r²SCAN run on Zr₃FeCo₈ in P4̄m2, tetragonal finished: largest atomic moment = 3.10 μB, magnetisation = 0.92 T, size of the spin polarisation at Fermi level = 1 %, lead of parallel spins over the best other order = 39 meV per magnetic atom